NiSi2 (#225), interstitial Al diffusion by DFT (r2SCAN) => Bader charge on Al at the saddle point 2.15 e, Al magnetic moment at the saddle point 0 μB, saddle-point relaxation volume 20.6 Å^3, d_min(Al-Ni) at the TS 2.35 Å, d_min(Al-Si) at the TS 2.37 Å
TaAl3 (#139), Strukturbericht D0_22 by DFT (r2SCAN) => q_Bader(Al) on the Al site with 8 Al and 4 Ta nearest neighbours 0.43 e
alpha-Al2O3 (#167), N incorporated on the O sublattice paired with Y incorporated on the Al sublattice (N_O–Y_Al), in the q = +1 charge state by DFT (r2SCAN) => Al Bader charge (one atom, 2.2 Å from the defect center) 2.49 e, Al Bader charge (one atom, 2.3 Å from the defect center) 2.49 e, O Bader charge (one atom, 2.4 Å from the defect center) -1.63 e, Al Bader charge (one atom, 2.4 Å from the defect center) 2.49 e, O Bader charge (one atom, 2.5 Å from the defect center) -1.62 e, Bader charge on a single O atom at 2.6 Å from the defect centre, the lower of 2 distinct values there -1.66 e
CuAl2 (#140), C16 type by DFT (r2SCAN) => net Bader charge of Al on the site with 4 Cu and 7 Al nearest neighbors 1.04 e, q_Bader(Cu) on the Cu site with 2 Cu and 8 Al nearest neighbours -2.07 e
bare Al(111), surface Al atom (bonded to 8 Al, and to F of the adsorbate; 0.4 Å above the adsorbate-free surface's top heavy atom) beside reacted NF3 (split into N (on Al) and 3 × F (on Al)), coverage 0.91 per nm² by r²SCAN on r²SCAN+rVV10 geometries (remark: other products may be lower) => atoms-in-molecules (AIM) charge on Al in the ground state 0.39 e, net Bader charge of the core-ionized aluminum atom, core-hole charge included -0.76 e
monoclinic HfO2 (#14), Al incorporated on the Hf sublattice paired with Ba incorporated on the Hf sublattice (Al_Hf–Ba_Hf), charge -3, atom: Al with 5 O at 1.78 to 2.01 Å, part of the defect by DFT (r2SCAN) => QTAIM atomic charge of Al in the ground state 2.51 e
an extra Al atom in amorphous GeSe, charge +1, mean over cells by DFT (r2SCAN) (remark: a learned potential made the glass) => Bader atomic charge of Al at the TS of the hop 2.04 e, net spin moment at the transition state of migration 0.0 μB, closest-atom distance from Al in the transition-state configuration for migration 2.32 Å, strain energy of the glass at the transition state of migration 2.55 eV
wurtzite GaN (P63mc), Al on Ga's site next to Li on Ga's site, charge -2, atom: Al with 4 N at 1.82 to 1.91 Å, part of the defect by DFT (r2SCAN) => QTAIM atomic charge of Al in the ground state 2.41 e
clean (10-10)-oriented AlN surface, surface Al atom (bonded to 3 N, and to C of the adsorbate; 0.1 Å above the adsorbate-free surface's top heavy atom) beside reacted AlMe2(OiPr) (split into C4H10AlO (on Al and N) and CH3 (on Al)), surface concentration Γ = 0.59 nm⁻² by r²SCAN on r²SCAN+rVV10 geometries (remark: other products may be lower) => atoms-in-molecules (AIM) charge on Al in the ground state 2.37 e, net Bader charge of the core-ionized aluminum atom, core-hole charge included 2.57 e
ordered Hf0.5Zr0.5O2 (#7), Al incorporated on the Zr sublattice paired with Ti incorporated on the Hf sublattice (Al_Zr–Ti_Hf), polar orthorhombic phase, Hf and Zr in alternate (001) planes, charge -1, atom: Al with 6 O at 1.91 to 2.10 Å, part of the defect by DFT (r2SCAN) => QTAIM atomic charge of Al in the ground state 2.52 e
sphalerite (ZnS), Al incorporated on the Zn sublattice paired with H in an interstitial position (Al_Zn–H_i), charge 0, atom: Al with 1 H at 1.64 Å and 4 S at 2.32 to 2.56 Å, part of the defect by DFT (r2SCAN) => QTAIM atomic charge of Al in the ground state 2.29 e
amorphous HfO2 sandwiched between Ti3AlC(001) electrodes, Al atom (bonded to 1 O at 1.90 Å and 7 Ti at 2.61 to 3.11 Å; 3.2 Å from the defect's centre; in the electrode's outer plane) at Al on Hf's site (2.9 Å into the amorphous HfO2 from the electrode's outer plane) in a stack by DFT (r2SCAN) (remark: one small model of the interface; includes a wider rearrangement of the stack; the stack's own moments are left out) => aluminum net charge from Bader partitioning of the ground-state density -0.48 e
excess Al atom in non-crystalline Al2SiO5, q = 0 e, averaged over the simulation cells by DFT (r2SCAN) (remark: a learned potential made the glass) => Bader atomic charge of Al at the TS of the hop 1.46 e
amorphous SiO2 with 4.1 OH per nm², Al atom (bonded to 3 O of the surface) of the adsorbed product of the step O-H* + (O)2AlMe* → (O)3Al* + CH4 (earlier: AlMe3 monomer binds at O-H and loses Me as CH4, then the grafted group loses Me as CH4 to another O-H), coverage 0.69 per nm² by r²SCAN on r²SCAN+rVV10 geometries (remark: one small patch, and a learned potential made the glass; the surface is metastable, as it has a lower form; the product may have lower forms) => atoms-in-molecules (AIM) charge on Al in the ground state 2.47 e, net Bader charge of the core-ionized aluminum atom, core-hole charge included 2.91 e, adsorbate Bader electron gain in the core-hole state (overstates charge transfer) 0.56
RhSi (#62), interstitial Al diffusion, short axis b, intermediate axis a, long axis c by DFT (r2SCAN) => Bader charge on Al at the saddle point 2.14 e, Al magnetic moment at the saddle point 0 μB, saddle-point relaxation volume 17.6 Å^3, d_min(Al-Rh) at the TS 2.33 Å, d_min(Al-Si) at the TS 2.43 Å